First-principles data

Formula & Symmetry & System & Theory & Remark & Result & measured \\
\hline
zircon-type ZrSiO4 & - & Bi_Si defect, 1 of 8 replaced & N12 & - & computed widest gap in the density of states around EF 2.640 eV; computed HOMO-LUMO gap 0.500 eV & undoped ZrSiO4 (body-centred tetragonal, I41/amd): band gap = 6.5 eV (approximate experimental value) \\
SnHgS2 & P-1 & - & HISS & - & computed Eg 0.0 eV & - \\
Cd4Hg3SeTe6 & No. 1 & - & LDA & - & computed HOMO-LUMO gap 0.023 eV & - \\
Zn2Al3 & No. 164 & (10-10)-oriented surface, 9.7 Å thick & PBEsol & doubtful & DOS near EF (about ±0.2 eV) 0.371 states/eV per atom & - \\
Li2TeI6 & No. 148 & two-dimensional (2D) nanosheet, 2L & r2SCAN+rVV10+SOC & - & cleaving energy 0.2 J/m2 & - \\
ZrTiSe4 & No. 10 & Ru_Ti defect, 1 of 4 replaced & rVV10 & - & substitution energy 3.0 eV & - \\
Mn2Fe2Co & No. 160 & (11-20)-oriented surface, 4.8 Å thick & HISS & - & computed Eg 0.0 eV & - \\
Hf5CuZn4 & No. 123 & - & PBEsol & - & second-order elastic constant C33 155.4 GPa; second-order elastic constant C44 73.99 GPa; polycrystalline Poisson's ratio ν (Hill average) 0.347; polycrystalline P-wave velocity 3.992 km/s; vt (polycrystal) 1.931 km/s; Debye characteristic temperature from elastic data 250.8 K & - \\